First-principles data

With PBEsol, we obtain for cubic Ti3Te [Pm-3m, No. 221] a volume of 17 Å3/atom. Calculations on cubic Pd6HfSn [Fm-3m, No. 225] with LDA yield a volume of 15 Å3/atom. With r2SCAN+rVV10, we obtain for Hf3SSe3Te2 [P3m1] a volume of 27 Å3/atom. With WC, we obtain for hexagonal Cu6Ge2S [P-62m, No. 189] (remark: doubtful: it relaxed to a cell whose proportions differ from the given one's by over 8%) a volume of 13 Å3/atom.